DFT results

InP (F-43m), ordered alloy with N on 1 of 8 P sites, neutral In8P7N cell of symmetry F-43m, in tension along [111], other stresses relaxed | PBEsol (remark: not checked against measurements; the functionals may not fail in the same way; earlier instabilities weren't tested) | ideal tensile strength change (σ<sub>alloy</sub> − σ<sub>host</sub>)/σ<sub>host</sub> -15.2 %
amorphous Ga-Zn oxide (Ga:Zn = 1:5), O atom (bonded to 4 Zn; 2.69 Å from the defect) at an O vacancy holding one H (charge +1; as H on metal; the missing O was bonded to 5 Zn; nearest metals Zn at 2.1 Å, Zn at 2.1 Å, Zn at 2.4 Å, Zn at 2.4 Å and Zn at 2.8 Å) | r2SCAN (remark: not checked against measurements; a learned potential made the glass; without the cell's charged background, about 0.2 eV higher per unit of positive charge; with the core hole its sign may differ) | initial-state O 1s core-level shift (CLS) from the mean O binding energy in the defect-free film 0.21 eV | O 1s binding energy shift in the initial-state approximation, relative to the same atom without the defect 0.34 eV